Co2 Ge1 Pd1 Si2 in P4/mmm, No. 123 / MS0 / near-Fermi-level density of states (DOS, window half-width ≈ 0.2 eV): 0.299 states/eV per atom / degree of spin polarisation around EF: 1.19 % / maximum atom-resolved spin moment: 0.792 Bohr magnetons
Co3 Sn2 in P4/mmm, No. 123, keeping the Co3Ga2 lattice / DFT (PBEsol) (remark: doubtful) / near-Fermi-level density of states (DOS, window half-width ≈ 0.2 eV): 1.002 states/eV per atom / degree of spin polarisation around EF: -21.59 %
NbMoS4 in R3m, at 4.5 GPa / r2SCAN+D3(BJ) (remark: doubtful: the average over energy may be far from the value at the Fermi level itself, and can even change the other way) / near-Fermi-level density of states (DOS, window half-width ≈ 0.2 eV): 0.412 states/eV per atom
Cd4SnSe5 in I4/mmm, +1.5% uniaxial strain along [110], other dimensions held / DFT (PBEsol) / near-Fermi-level density of states (DOS, window half-width ≈ 0.2 eV): 0.169 states/eV per atom / strain energy: 1.546 meV/atom / tension-positive uniaxial stress: 1.648 GPa